Calculated properties

Al2InP2Sb [Imm2] was studied in DFT (PBEsol), where its enthalpy of formation equals -0.29 eV atom⁻¹.
CaIr2PSi [I4mm] was studied in optB88-vdW, where its enthalpy of formation equals -0.91 eV atom⁻¹.
Within AM05, Ca2CdPt2 [Immm] (remark: doubtful: it includes the strain energy of another functional's geometry) is found to have an enthalpy of formation of -0.73 eV atom⁻¹.
Ca2ZrO4 [Pbam] was studied in DFT (PBEsol), where its enthalpy of formation equals -3.30 eV atom⁻¹.
Co2Ni2Pd [C2/m] was studied in DFT (PBEsol), where its enthalpy of formation equals 0.05 eV atom⁻¹.
Within RPA@PBEsol, MnNaSe2 [I-4m2] (remark: doubtful: it includes the strain energy of another functional's geometry) is found to have an enthalpy of formation of -0.76 eV atom⁻¹.
Within PET-OMat-S (machine-learned potential), RbNaMg2P2 [P4mm] is found to have an enthalpy of formation of -0.60 eV atom⁻¹.
Within LAK, Cd5Te6Zn [P31m] (remark: doubtful: it includes the strain energy of another functional's geometry) is found to have an enthalpy of formation of -0.60 eV atom⁻¹.
Within DFT (PBEsol), Au3CuNi6Zn2 [C2/m] is found to have an enthalpy of formation of -0.05 eV atom⁻¹.
Within r2SCAN meta-GGA, C4Pb7Si3 [R3m] is found to have an enthalpy of formation of 0.79 eV atom⁻¹.
YZrInGa [F-43m] was studied in rev-vdW-DF2 (remark: doubtful: it includes the strain energy of another functional's geometry), where its enthalpy of formation equals -0.36 eV atom⁻¹.
Within PET-OMAD-S (machine-learned potential), Ge3La2Pt [Imm2] is found to have an enthalpy of formation of -0.97 eV atom⁻¹.